CoAl in Pm-3m, He trapped at a vacancy of Co / RPBE on rescaled r2SCAN geometries (remark: not checked against measurements; run without spin, though r2SCAN would give the crystal moments) / log₁₀(N_vac/N_host) for a trapped He fraction of 0.5 at T = 100 °C -48.2 / log₁₀(N_vac/N_host) for a trapped He fraction of 0.5 at T = 400 °C -26.6 / log₁₀(N_vac/N_host) for a trapped He fraction of 0.5 at T = 800 °C -16.6
amorphous GeS2, reaction Ge-S + HCl → Ge-Cl + H-S of one molecule with one Ge-S bond, at one 2.34 Å bond picked for a low transition state, with the attacked Ge bonded to 2 S, and the leaving S to 2 Ge at an angle of 83° to the bond / rev-vdW-DF2 on r2SCAN+rVV10 geometries (remark: the same calculation in r2SCAN+rVV10 missed its lab check on reaction energies; a learned potential made the glass) / reaction energy relative to the gas-phase molecule and the pristine glass (negative = exothermic) -0.62 eV
4H-CSi in #186, complex of a substitutional Ti impurity at the Si site and a C self-interstitial, 4H polytype, charge -1, spin 1/2, on the quasi-cubic site of Si, about Cs symmetry, nucleus: Si with 4 C at 1.71 to 1.87 Å, 1.71 Å from the atom with the most spin / r2SCAN on HSE06 geometries (remark: the isotropic part lacks core polarization) / ²⁹Si a_iso 26.7 MHz / anisotropic ²⁹Si hyperfine constant b (A∥ = a + 2b) 0.93 MHz
HfO4Si in #141, substitutional Cu impurity at the Hf site, spin-polarized, total moment 4 μB at charge state +1 and 3 μB at charge state 0 / HSE06 hybrid DFT (remark: the same atoms are lower as another defect; the spin is unsure; such values missed their lab check) / effective vibrational energy ħΩ of the charge +1 state along the +1/0 configuration coordinate 28 meV / relaxation energy in charge state 0, from the equilibrium geometry of charge state +1 1.18 eV / Huang–Rhys factor in charge state 0, starting from the geometry of charge state +1 33 / effective vibrational energy ħΩ of the charge 0 state along the +1/0 configuration coordinate 29 meV / emission FWHM at 0 K for electron capture in charge state +1 0.48 eV
gaseous HfI2, name: hafnium diiodide / binary-encounter-Bethe (BEB) theory on G0W0 levels//ωB97X-D3(BJ) (remark: not checked against measurements; spin-contaminated) / Maxwellian electron-impact ionization rate coefficient at T_e = 2 eV 1.4e-15 m³/s / Maxwellian electron-impact ionization rate coefficient at T_e = 3 eV 8.6e-15 m³/s / Maxwellian electron-impact ionization rate coefficient at T_e = 5 eV 4.2e-14 m³/s / Maxwellian electron-impact ionization rate coefficient at T_e = 10 eV 1.7e-13 m³/s
diamond cubic Si in #227, complex of a substitutional N atom and a substitutional Se atom, charge 0, spin 1/2, about C3v symmetry, nucleus: Se with 3 Si at 2.42 to 2.43 Å, part of the defect, 2.42 Å from the atom with the most spin / r2SCAN on HSE06 geometries (remark: the cell is far too small for this state; sensitive to the k-mesh) / spin density integrated over the atom's Voronoi cell 0.022 electrons
amorphous In-Ga-Zn oxide (In:Ga:Zn = 1:2:1), Ga atom (bonded to 5 O; 3.76 Å from the defect) at an O vacancy (charge 0; the missing O was bonded to 1 In and 2 Ga; nearest metals Ga at 1.4 Å, Ga at 1.5 Å, In at 3.3 Å, In at 3.4 Å and Ga at 3.5 Å) / r2SCAN meta-GGA (remark: not checked against measurements; a learned potential made the glass; includes a lasting rearrangement of the glass; with the core hole its sign may differ) / initial-state chemical shift of the Ga 1s binding energy from its mean in the defect-free film -0.35 eV / Ga 1s BE shift (initial state only, same atom, defective minus pristine) 0.13 eV
monoclinic HfO2 in P21/c, Ba on Hf's site next to S on O's site, charge +1, spin 1/2, on the O site with 3 Hf at a mean 2.08 Å, about C1 symmetry, nucleus: O with 1 S at 2.02 Å and 3 Hf at 2.14 to 2.22 Å, 2.02 Å from the atom with the most spin / PBEsol on HSE06 geometries (remark: this charge is never the stable one) / isotropic hyperfine parameter a for ¹⁷O -28.7 MHz / electron–nuclear dipolar coupling constant T for ¹⁷O (A∥ = A_iso + 2T) -25.7 MHz / electric quadrupole interaction constant eQV_zz/h of O-17 -3.58 MHz / spin density integrated over the atom's Voronoi cell 0.161 electrons
intermediate 2 of the aqueous Si(OH)2F-OSiH3 + HF reaction (Si-O bond breaking, cluster model of SiO2), 2 further explicit waters, etchant at 1 mol/L, associative path; at this point: adduct / ωB97M-V/SMD//B3LYP-D4 / Si-O Wiberg bond order (bond to the leaving group) 0.40 / charge of the central Si in Knizia's intrinsic atomic orbital scheme 1.98 e / IAO-derived partial atomic charge on the O being displaced -0.85 e
sixfold-coordinated site on the α-AlF3 (01-12) surface, ligand transfer F* + SnCl4 → Cl* + SnFCl3, which hands Cl to a top Al atom (originally bonded to 6 F), cell area 1.92 nm² / r2SCAN+rVV10 / zero-point correction to the adsorption energy before reaction 0.05 eV / zero-point correction to ΔE_r, non-interacting reactants to non-interacting products -0.01 eV
wurtzite AlN, complex of a substitutional S impurity at the N site and an Al vacancy, lowest-energy structure taken separately for each charge / DD-r2SCAN (remark: not checked against measurements) / lowest eigenvalue of the elastic dipole tensor in charge state -1, with the Fermi level at the VBM (positive for lattice expansion) 8.9 eV / median eigenvalue of P_ij for q = -1 and E_F = E_v (positive = lattice expansion) 16.9 eV / P_1 in the -1 charge state for E_F = E_v (elastic dipole principal values ordered P_1 ≥ P_2 ≥ P_3, positive for dilatation of the crystal) 21.1 eV
H interstitial in amorphous Sn-Zn-O (Sn:Zn = 1:2) / r2SCAN meta-GGA (remark: a learned potential made the glass; not checked against measurements) / site-to-site spread (SD) of the lowest single-hop O–O proton transfer barrier, q = +1 0.26 eV
reaction Ru(chd)(CO)3* → Ru(CO)3* + chd* on Al-terminated RuAl(100) precovered with 6.2 CH3 per nm², 1.61 nm² cell, chd: 1,3-cyclohexadiene / RPBE//rev-vdW-DF2 (remark: the clean surface's value is doubtful; DFT didn't follow the whole path; it binds differently on the clean surface) / ΔE_TS relative to the clean surface (gas-phase reference for both) 1.90 eV
amorphous 2:3:1 indium-gallium-zinc oxide, O atom (bonded to 2 In and 1 Ga; 2.52 Å from the defect) at an O vacancy holding one H (charge +1; as H on metal; the missing O was bonded to 2 In and 2 Ga; nearest metals Ga at 1.9 Å, Ga at 2.2 Å, In at 2.4 Å, In at 2.4 Å and Zn at 3.5 Å) / LAK on r2SCAN geometries (remark: such values missed their lab check; a learned potential made the glass) / ¹⁷O NMR quadrupolar coupling parameter C_Q 4.97 MHz
bulk PdCl2 in Pnnm, etch reaction PdCl2(s) + 2 H2(g) → PdH2(g) + 2 HCl(g) / rev-vdW-DF2//r2SCAN+rVV10 (remark: only r2SCAN+rVV10 has a lab check's verdict) / overall energy of reaction per atom etched 3.05 eV
wet-etch step in which HCl in water breaks the Sc-N bond of the ScN cluster model Sc(OH)F(H2O)-NHSc(OH)2(H2O), 1 M pre-complexed etchant, +3 explicit H2O, new metal-ligand bond forms first / r2SCAN-D4/SMD//B3LYP-D4 (remark: this method missed its lab check; includes the metal's uptake of water; the metal may hold too few waters; forms with a further bridge, which can be much lower, were left out) / G(reactant complex) − G(separated reactants) at 25 °C -119.7 kJ mol⁻¹ / activation free energy from the separated reactants to the first transition state (Sc–Cl bond formation) at 25 °C -85.9 kJ mol⁻¹ / Gibbs free energy of the intermediate (bond intact, new non-water ligand on the metal) relative to the separated reactants at 25 °C -123.8 kJ mol⁻¹ / Gibbs free energy ΔG at 25 °C of the second transition state, in which the Sc–N bond breaks and H is transferred, referenced to infinitely separated reactants -79.3 kJ mol⁻¹ / free energy of the product complex with respect to the isolated reactants at 25 °C -181.2 kJ mol⁻¹
gas-phase formation of RhCl2I and SiH2ClI from RhCl3 and SiH2I2 via ligand exchange / ωB97X-D3(BJ) (remark: a ground state's spin is unsure) / reacting Rh-Cl bond length in reactant 1 2.16 Å / MBO of the reacting Rh–Cl bond in reactant 1 1.09 / Rh partial charge in the first reactant (Hirshfeld scheme) 0.47 e
low-cristobalite SiO2(101) carrying 4.9 single (Q³) SiOH groups per 100 Å², reaction O-H* + AsCl3 → O-AsCl2* + HCl (first ligand exchange), simulation cell of area 1.63 nm² / RPBE//r2SCAN+rVV10 (remark: r2SCAN+rVV10 missed its lab check on barriers) / transition-state energy above the adsorbed reactants 0.99 eV / transition state energy E_TS referenced to the non-interacting reactants 1.13 eV / back-reaction barrier from the surface-bound products 0.49 eV / overall E_a (max. rise from any state to a later state, incl. desorption) 1.13 eV
selenium-doped GaAlAs2 (P-4m2) containing 6.8×10²⁰ cm⁻³ of substitutional Se_As (3.12% of that sublattice), long-range-ordered alloy, regularly spaced neutral dopants, constrained to the pristine r2SCAN cell, no SO coupling / LAK on r2SCAN geometries (remark: not checked against measurements; the sampled k-points may miss some valleys) / Fermi level position with respect to the conduction band edge (E_F − E_c) 0.406 eV
bare amorphous Al2O3, one impact of a neutral 25 eV Ar atom, incident along the normal, aimed at a point 0.1 Å from the highest Al atom, on a line that passes 0.10 Å from Al 0.5 Å below the top and 1.69 Å from O at the top, slab at 0 K, depths below the host's highest atom, negative above it / r2SCAN molecular dynamics (remark: one trajectory, not a mean; a learned potential made the glass) / lattice kinetic energy of the slab at time 1.2 fs 0.00 eV / lattice kinetic energy of the slab at time 7.1 fs 0.00 eV / lattice kinetic energy of the slab at time 13 fs 0.00 eV / lattice kinetic energy of the slab at time 19 fs 0.08 eV / lattice kinetic energy of the slab at time 25.9 fs 5.72 eV / lattice kinetic energy of the slab at time 27.4 fs 9.61 eV
beta-Ga2O3 in C2/m, N on O's site next to Sn on Ga's site, charge +1, spin 1/2, on the Ga site with 6 O at a mean 2.00 Å and the O site with 3 Ga at a mean 1.87 Å, about Cs symmetry, nucleus: N with 2 Ga at 1.89 Å and 1 Sn at 2.05 Å, part of the defect and with the most spin / DD-PBE0 on HSE06 geometries / ¹⁴N isotropic hyperfine coupling constant 34.6 MHz / ¹⁴N anisotropic hyperfine constant b (A∥ = a + 2b) 41.4 MHz / quadrupolar coupling constant C_Q for nitrogen-14 4.16 MHz / spin density integrated over the atom's Voronoi cell 0.882 electrons
Ru/Si-terminated CsCl-type RuSi(110) precovered with 5.1 Cl per nm², with RuCl2(CO)3 adsorbed, A = 0.97 nm² / optB88-vdW//rev-vdW-DF2 (remark: the same calculation in rev-vdW-DF2 missed its lab check on clean surfaces; the surface itself rearranges; an adsorbed state may be short-lived) / adsorption energy (negative values indicate binding) -2.26 eV / ΔΔE_ads vs. clean surface (positive = weaker binding) 0.84 eV
elementary step HCOOH* + Cl* ⟶ HCOO* + HCl* on Cl-precovered Ru(0001) at 5.9 Cl per nm², A = 1.02 nm² / rev-vdW-DF2 (remark: this method missed its lab check on clean surfaces' barriers; the saddle is mainly another motion than the bond's breaking) / transition-state energy relative to the separately adsorbed reactants 0.88 eV / E_TS − E(separately adsorbed products) 0.57 eV / ΔE_TS relative to the clean surface (gas-phase reference for both) 0.57 eV
gaseous GaCp3, name: tris(cyclopentadienyl)gallium / G0W0@ωB97X-D3(BJ)//ωB97X-D3(BJ) (remark: not checked against measurements) / ionisation energy of occupied level 2, counted from the highest, degenerate levels grouped 8.6 eV / ionisation energy of occupied level 3, counted from the highest, degenerate levels grouped 8.8 eV / ionisation energy of occupied level 4, counted from the highest, degenerate levels grouped 10.0 eV / ionisation energy of occupied level 5, counted from the highest, degenerate levels grouped 12.1 eV / ionisation energy of occupied level 6, counted from the highest, degenerate levels grouped 12.8 eV / ionisation energy of occupied level 7, counted from the highest, degenerate levels grouped 13.2 eV